Calculated properties

Crystal	Space group	Case	experiment	Theory	Remark	Result
alpha-Zr	P63/mmc, hexagonal	(10-10) surface, 11.0 Å thick film	Zr (α (hcp), P63/mmc): mean surface energy 1.9 J/m²	r2SCAN	doubtful: it includes the strain energy of another functional's geometry	surface energy 1.80 J/m²
ordered Hg0.125Zn0.875Se0.5S0.5	Pm, monoclinic	-	-	PBE	-	mean distance from S to its 4 nearest neighbours 2.401 Å; mean distance from Se to its 4 nearest neighbours 2.505 Å